With GFN1-xTB (tight binding), we obtain for Al6P2As3Sb [Cm] (+0.8% uniaxial strain along [001]) a lowest q = 0 optical phonon frequency ν_opt (minus sign if imaginary) of 47.93 1/cm.
With SCAN, we obtain for HfSnO4 [Cmmm] (-1.5% uniaxial strain along [010]) a lowest q = 0 optical phonon frequency ν_opt (minus sign if imaginary) of 112.5 1/cm.